DFT results

## tetragonal MnAuAg (I4mm), (100) surface plane, slab thickness = 8.3 Å
HSE06 results
work function φ: 4.0 eV

## tetragonal MgTiPdIn (P4mm)
HSE06 results
mean density of states in a window of roughly ±0.4 eV centred on EF: 0.507 states/eV per atom

## VZn7 (Fm-3m), Hg substituting for Zn (next to 12 Zn), 1 in 28
r²SCAN results
remark: doubtful
mean density of states in a window of roughly ±0.4 eV centred on EF: 0.339 states/eV per atom
spin polarisation in the vicinity of the Fermi level: -26.61 %
total spin moment ms of the cell: 4.182 Bohr magnetons
maximum spin magnetic moment on a single atom: 2.173 Bohr magnetons

## SrS3 (Aea2), (100) surface, 10.1 Å film
HISS results
computed energy band gap: 2.6 eV

## monoclinic HfSe3 (P2_1/m), point defect Lu_Hf, 1 of 8 replaced
HSE06+D3(BJ) results
computed maximum bandgap in the neighbourhood of the Fermi energy: 0.645 eV
computed E_LUMO − E_HOMO: 0.000 eV
measured: undoped HfSe3 (ZrSe3 type, P21/m): optical gap 1.02 eV (diffuse reflectance spectroscopy)

## BaSb2Al2O7 (R32), Ga substituting for Al, 1 in 8
HSE06 results
computed maximum bandgap in the neighbourhood of the Fermi energy: 4.474 eV
computed E_LUMO − E_HOMO: 4.474 eV

## Mn3N2, (101) film, about 11 Å thick
HSE03 results
remark: not the ground state; doubtful: this k-mesh is coarse for a metal
work function φ: 3.5 eV

## rhombohedral Mo3Ir2Cu3 (R32), neutral point defect Vac_Cu, 32-site supercell
PBEsol results
mean density of states in a window of roughly ±0.4 eV centred on EF: 0.689 states/eV per atom